Simulation summary

r²SCAN gives N4NbSi3 (space group No. 221) a K_0 of 200 GPa.

PBEsol predicts that B2 CdSc (space group No. 221) has a K_0 of 77 GPa.

PET-OMat-S (machine-learned potential) predicts that InN2Sc (space group No. 156) has a K_0 of 128 GPa.

PET-MAD-S 1.6 (machine-learned potential) predicts that CaF2-type Ga2Pt has a K_0 of 109 GPa.